First-principles data

trigonal Sc9Ga3O2 (P-3m1, No. 164), neutral V_{Ga} center (site 2 of 2), supercell size: 28 atoms, reference: pure elements / MACE-MPA-0 (machine-learned potential) (remark: doubtful: the cell, or its vacuum, may be too small for this result) / formation energy E_f 3.04 eV
tetragonal MgScIrPt (P4mm, No. 99), neutral V_{Ir} center, supercell size: 32 atoms, reference: pure elements / MACE-MPA-0 (machine-learned potential) / formation energy E_f 1.31 eV
Ga3N2P (R3), neutral N vacancy (site 2 of 2), 24-atom cell, from the pure elements / DFT (PBEsol) / formation energy E_f 1.92 eV
tetragonal TlCuF3 (I4/mcm, No. 140), neutral V_{F} center (2-fold site), supercell size: 30 atoms, reference: pure elements / r2SCAN meta-GGA / formation energy E_f 3.15 eV
Mg3Y3AuCu2 (P31m), neutral Cu vacancy, 27-atom cell, from the pure elements / HSE06 hybrid DFT (remark: doubtful: it includes the strain energy of another functional's geometry) / formation energy E_f 1.02 eV
TaCo2B4 (Immm), neutral Co-on-Ta antisite, 35-atom cell, from the pure elements / DFT (PBEsol) / formation energy E_f 2.96 eV
orthorhombic Ti2VMo5N4 (Pmm2, No. 25), neutral Vac_{Ti} center (site 1 of 2), supercell size: 24 atoms, reference: pure elements / DFT-LDA (remark: doubtful: it includes the strain energy of another functional's geometry) / formation energy E_f 4.12 eV
triclinic Pt3Ag2 (P1, No. 1), neutral V_{Ag} center (site 2 of 4), in the platinum-rich limit, using a cell of 30 atoms / MS-B86bl (remark: doubtful: it includes the strain energy of another functional's geometry) / formation energy E_f 1.30 eV
TiV5Sb2 (P-4m2), neutral Ti-on-V antisite (site 1 of 2), 32-atom cell, from the pure elements / HSE06 hybrid DFT (remark: doubtful: it includes the strain energy of another functional's geometry) / formation energy E_f 0.07 eV
monoclinic CsNaPtAs2 (C2/c, No. 15), neutral V_{Cs} center, supercell size: 30 atoms, reference: pure elements / r2SCAN+D3(BJ)-ATM (remark: doubtful: it includes the strain energy of another functional's geometry) / formation energy E_f 2.03 eV
Ni2VPO7 (Cm), neutral O vacancy (site 3 of 5), 33-atom cell, from the pure elements / HSE06 hybrid DFT / formation energy E_f 4.64 eV
rhombohedral Fe6Co (R-3m, No. 166), neutral C_{i} center, in the cobalt-rich limit, using a cell of 28 atoms / r2SCAN meta-GGA (remark: doubtful: it includes the strain energy of another functional's geometry) / formation energy E_f 1.62 eV
orthorhombic MgCu2O4 (Imma, No. 74), neutral V_{Mg} center, supercell size: 28 atoms, reference: pure elements / MACE-MPA-0 (machine-learned potential) (remark: doubtful: it relaxed to a cell whose proportions differ from the given one's by over 8%) / formation energy E_f 7.74 eV
monoclinic NaInP (C2/m, No. 12), neutral V_{P} center, supercell size: 36 atoms, reference: pure elements / r2SCAN meta-GGA (remark: doubtful) / formation energy E_f 1.74 eV
tetragonal Sr2MgIr3Sb4 (P-4m2, No. 115), neutral V_{Sb} center (site 1 of 3), supercell size: 30 atoms, reference: pure elements / DFT (PBEsol) / formation energy E_f 2.62 eV
cubic MgRh2Si (Fm-3m, No. 225), neutral Si_{Mg} center, supercell size: 32 atoms, reference: pure elements / DFT-LDA (remark: doubtful: it includes the strain energy of another functional's geometry) / formation energy E_f 0.38 eV